Calculated properties

Bi3InPd12 (space group P4/mmm) was studied in r2SCAN, where its mean Bader basin volume (Pd) equals 16.6 Å³, its mean Bader basin volume (In) equals 14.9 Å³ and its mean Bader basin volume (Bi) equals 18.7 Å³.
Within r2SCAN, Fe5TaZr4 (space group P4/mmm) is found to have a volume of 15.7 Å³ per atom.
NdRb5O4 (space group Pmmn) was studied in HSE06 (remark: 4f levels left out), where its calculated least direct gap equals 2.97 eV.
Ni4BaSb2 (space group R-3m) was studied in r2SCAN, where its resistivity times mean free path along worst axis equals 116 ×10⁻¹⁶ Ω m².
Within r2SCAN+U, W3CaO9 (space group P21/m) is found to have a states at the Fermi level per eV per atom of its element (Ca 3d) of 0.007, a states at the Fermi level per eV per atom of its element (W 5d) of 0.33 and a states at the Fermi level per eV per atom of its element (O 2p) of 0.044.
Np2CeK3O9 (space group Cm) was studied in r2SCAN, where its formation energy equals -2.98 eV per atom.
Ca4ZrTi3Si4O20 (space group P-1) was studied in r2SCAN, where its nearest neighbours (Si–O) equals 1.63 Å, its nearest neighbours (Ti–O) equals 1.84 Å, its nearest neighbours (Zr–O) equals 2.00 Å and its nearest neighbours (Ca–O) equals 2.22 Å.
Within r2SCAN, CuCs2AsO4 (space group P21/m) is found to have a volume of 21.2 Å³ per atom.
The 155Gd Mössbauer spectrum of NiGdC2 (space group Amm2) was studied in r2SCAN, where its isomer shift against a source in SmPd3 (Gd) equals 0.54 mm/s, its quadrupole coupling (Gd) equals 1.82 mm/s, its field gradient Vzz (Gd) equals 4.14 ×10²¹ V/m² and its field gradient's asymmetry (Gd) equals 0.68.
Within r2SCAN, PtPdNiSc (space group Pmmm) is found to have a shear modulus of 80.2 GPa, a Young's modulus of 209 GPa, a Poisson ratio of 0.30, a density of 11.4 g/cm³, a hydrostatic bulk modulus of 177 GPa and a universal anisotropy index of 0.43.
Within r2SCAN+rVV10, C28H24Cl2CuN16O8 (space group P-1) is found to have an other spins edge below the valence band top of 0.14 eV and an other spins edge above the conduction band bottom of 1.17 eV.
Within r2SCAN, NbLaNaKO5 (space group P4/nmm) is found to have a bulk modulus of 79 GPa.
RhZrSr (space group P4/nmm) was studied in r2SCAN, where its states at the Fermi level per eV per atom of its element (Sr 4d) equals 0.72, its states at the Fermi level per eV per atom of its element (Zr 4d) equals 1.49 and its states at the Fermi level per eV per atom of its element (Rh 4d) equals 0.37.
Within r2SCAN with spin–orbit coupling, AgBaP (space group P-6m2) is found to have a valence spin splitting of 0.00 meV and a conduction spin splitting of 36 meV.
Tl3TbAs2O6 (space group P-3m1) was studied in HSE06 (remark: 4f levels left out), where its calculated band gap equals 3.50 eV.
Tl3Er2YSe6 (space group C2/m) was studied in r2SCAN+rVV10, where its formation energy equals -1.60 eV per atom.
Pd12CrY3 (space group P4/mmm) was studied in r2SCAN, where its states at the Fermi level equals 0.58 per eV per atom.
CuHf3 (space group P4/mmm) was studied in r2SCAN, where its colour CIELAB (L*) equals 81, its colour CIELAB (a*) equals -4, its colour CIELAB (b*) equals 9 and its colour CIELAB (C*) equals 10.
barium boride (space group Pm-3m) was studied in r2SCAN, where its mean Bader basin volume (Ba) equals 21.9 Å³ and its mean Bader basin volume (B) equals 9.3 Å³.
Within r2SCAN, AuCu3Sc4 (space group Pmmm) is found to have a reflectance (450 nm) of 29 %, a reflectance (550 nm) of 36 %, a reflectance (633 nm) of 48 % and a reflectance (650 nm) of 51 %.
GaLu5S9 (space group P-1) was studied in r2SCAN shifted to the HSE06 gap, where its onset of direct absorption at 1 per μm equals 3.33 eV, its calculated onset above band gap equals 0.58 eV, its onset of direct absorption at 10 per μm equals 3.82 eV, its direct absorption at 589 nm equals 0.00 per μm and its efficiency of an ideal solar cell 0.5 μm thick by direct absorption equals 2.0 %.
Within r2SCAN, Y6IrS4 (space group Cmcm) is found to have a magnetisation of 0.020 T and a spin polarisation at Fermi level of 0.0 %.
Within r2SCAN, Zr2SbS (space group R3m) is found to have a volume of 20.9 Å³ per atom.
Within r2SCAN, Sc8CS3 (space group R-3m) is found to have a reflectance (450 nm) of 38 %, a reflectance (550 nm) of 40 %, a reflectance (633 nm) of 45 % and a reflectance (650 nm) of 46 %.
Within r2SCAN, AlAu3Y4 (space group Pmm2) is found to have an absorption of a small sphere in water (400 to 700 nm) of 31 μm²/μm³ and an absorption of a small sphere in water (700 to 1350 nm) of 5.6 μm²/μm³.
TaLa4N5 (space group I4) was studied in r2SCAN, where its permittivity at 633 nm (ε1) equals 3.0 and its permittivity at 633 nm (ε2) equals 2.3.
Pt5CoAs (space group P4/mmm) was studied in r2SCAN, where its calculated band gap equals 0.00 eV.
CdBr2·2H2O (space group C2/m) was studied in r2SCAN+rVV10, where its volume equals 15.3 Å³ per atom.
Within r2SCAN, Sc5MgAl4 (space group P4/mmm) is found to have a permittivity at 633 nm (ε1) of -2.7 and a permittivity at 633 nm (ε2) of 28.
Ga4Pd3ScLa2 (space group P-4m2) was studied in r2SCAN, where its permittivity at 633 nm (ε1) equals -9.0 and its permittivity at 633 nm (ε2) equals 14.
Within r2SCAN, In3Ag4MgSr2 (space group P-4m2) is found to have an interband ε2 (0.5 eV) of 80, an interband ε2 (0.75 eV) of 35, an interband ε2 (1 eV) of 25, an interband ε2 (1.25 eV) of 20, an interband ε2 (1.5 eV) of 21 and an interband ε2 (2 eV) of 8.2.
Within r2SCAN+rVV10 shifted to the HSE06 gap, Sr6AsP3 (space group P21/c) is found to have a refractive index at 589 nm (at 4° from a) of 3.12, a refractive index at 589 nm (nearly perpendicular to the ab plane) of 3.21 and a refractive index at 589 nm (along b) of 3.28.